Computed values

When tetragonal ZnGeO2 (#129) is calculated with r2SCAN meta-GGA, the density of states within about 0.2 eV of the Fermi level is 0.129 states/eV per atom.
We ran DFT (PBEsol) on SiGe (P63/mmc) (remark: doubtful) and found that its density of states within about 0.2 eV of the Fermi level is 0.337 states/eV per atom and its mean Fermi velocity is 11.96 10⁵ m/s.